Formula; Functional; Remark; Result
adsorbed Au atom on suspended single-layer penta-PdSe₂; r2SCAN+rVV10; "depends on the cell's size; not checked against measurements"; uncharged-defect formation energy (μ_Au from bulk fcc Au) 1.83 eV
N on S's site beside N on S's site in the same plane in free-standing monolayer 2H-WS2; rev-vdW-DF2; not checked against measurements; formation energy of the neutral defect, referenced to N₂ gas and α-S 2.95 eV
a vacancy of Te in free-standing monolayer 2H-MoTe2; rev-vdW-DF2; not checked against measurements; "ΔH_f (neutral, Δμ_Te = 0, bulk Te reference) 2.41 eV; formation energy in charge state 0 with the chemical potentials at the Mo-rich limit 2.14 eV; formation energy in charge state 0 with the chemical potentials at the Te-rich limit 2.41 eV"
substitutional Sb on the Se site in freestanding InSe monolayer; r2SCAN+rVV10; not checked against measurements; ΔH_f for q = 0 with solid Sb and solid Se as reservoirs 2.26 eV
substitutional defect (CN)_Se in an unsupported 2H-WSe₂ monolayer; r2SCAN+rVV10; not checked against measurements; formation energy when neutral (from graphite, N2 gas and solid Se) 3.22 eV
P_N defect in a freestanding h-BN monolayer; rev-vdW-DF2; "depends on the cell's size; a lower bound, as the guest's own compounds aren't counted; not checked against measurements"; "ΔH_f of the neutral defect, B-rich, P referenced to black P 1.49 eV; ΔH_f of the neutral defect, N-rich, P referenced to black P 4.04 eV"
H substituting for S in free-standing monolayer 1T-ZrS₂; DFT-HSE06; "depends on the cell's size; not checked against measurements"; formation energy of the neutral defect, referenced to H₂ gas and α-S 2.59 eV
intralayer S_i in freestanding 1L-MoS₂ (2H, biaxial strain ε = −2%); rev-vdW-DF2; "the same atoms are lower as another defect; not checked against measurements"; "neutral-defect formation energy with μ_S from α-S 7.07 eV; formation energy in charge state 0 with the chemical potentials at the Mo-rich limit 8.39 eV; formation energy in charge state 0 with the chemical potentials at the S-rich limit 7.07 eV"
O replacing one Se atom in an isolated Janus MoSSe monolayer of 2H type; r2SCAN+rVV10; not checked against measurements; formation energy of the neutral defect relative to gas-phase O₂ and solid Se -1.81 eV
V_Se–N_Se vacancy–substitution complex, coplanar, in isolated monolayer 2H-MoSe₂; rev-vdW-DF2; "a lower bound, as the guest's own compounds aren't counted; not checked against measurements"; "neutral defect formation energy (Mo-rich, N from N₂ gas) 2.06 eV; neutral defect formation energy (Se-rich, N from N₂ gas) 3.91 eV"
Ti adatom on free-standing monolayer GaS; r2SCAN+rVV10; not checked against measurements; formation enthalpy of the neutral defect relative to hcp Ti 2.18 eV
GaTe (monolayer, freestanding) with an in-plane pair of adjacent V_Te defects; DFT-HSE06; "depends on the cell's size; not checked against measurements"; "ΔH_f (neutral, Δμ_Te = 0, bulk Te reference) 4.82 eV; formation energy in charge state 0 with the chemical potentials at the Ga-rich limit 2.96 eV; formation energy in charge state 0 with the chemical potentials at the Te-rich limit 4.82 eV"
substitutional Ag on the Sn site in freestanding SnO monolayer; r2SCAN+rVV10; "a lower bound, as the guest's own compounds aren't counted; not checked against measurements"; "formation energy in charge state 0, Sn-rich conditions, with Ag in equilibrium with fcc Ag 3.06 eV; formation energy in charge state 0, O-rich conditions, with Ag in equilibrium with fcc Ag 0.43 eV"
C on Se's site in free-standing monolayer WSSe (Janus 2H); DFT-HSE06; not checked against measurements; formation energy when neutral (from graphite and solid Se) 3.26 eV
Ti adatom on freestanding monolayer 1T-HfS₂; DFT-HSE06; not checked against measurements; formation enthalpy of the neutral defect relative to hcp Ti 0.61 eV
Mg on Ga's site in free-standing monolayer GaSe; r2SCAN+rVV10; "a lower bound, as the guest's own compounds aren't counted; not checked against measurements"; "formation enthalpy of the neutral defect, ΔH_f(q = 0), Ga-rich, Mg chemical potential set by hcp Mg 0.20 eV; formation enthalpy of the neutral defect, ΔH_f(q = 0), Se-rich, Mg chemical potential set by hcp Mg -1.06 eV"
substitutional defect Nb_W in an unsupported 2H-WTe₂ sheet one monolayer thick; r2SCAN+rVV10; "depends on the cell's size; not checked against measurements"; E_f (q = 0) relative to bcc Nb and bcc W -1.27 eV
As on Se's site in free-standing monolayer 1T-ZrSe2; DFT-HSE06; "depends on the cell's size; a lower bound, as the guest's own compounds aren't counted; not checked against measurements"; "defect formation energy in the neutral charge state, Zr-rich limit, elemental solid As reference 0.19 eV; defect formation energy in the neutral charge state, Se-rich limit, elemental solid As reference 2.54 eV"
vanadium-for-hafnium substitution in an isolated 1T-phase HfSe₂ monolayer; rev-vdW-DF2; "depends on the cell's size; not checked against measurements"; formation energy when neutral (from bcc V and hcp Hf) 2.60 eV
Pt on Pd's site in free-standing monolayer PdS2 (pentagonal); rev-vdW-DF2; not checked against measurements; formation energy when neutral (from fcc Pt and fcc Pd) -0.09 eV
OH on S's site in free-standing monolayer 1T-SnS2; DFT-HSE06; "depends on the cell's size; a lower bound, as the guest's own compounds aren't counted; not checked against measurements"; "E_form (neutral), Sn-rich, O from O₂(g) and H from H₂(g) -1.95 eV; E_form (neutral), S-rich, O from O₂(g) and H from H₂(g) -1.27 eV"
Nb on Mo's site in free-standing monolayer MoSi2N4; rev-vdW-DF2; not checked against measurements; E_f (q = 0) relative to bcc Nb and bcc Mo -0.29 eV